DFT results

r²SCAN predicts that I$_{6}$NaScTl$_{2}$ (No. 225) has a crystallographic density D$_{x}$ of 5.00 g cm⁻³, a formation energy ΔE$_{cp}$ relative to the most competing phases of 86 meV/atom and a cohesive energy of 2.77 eV/atom.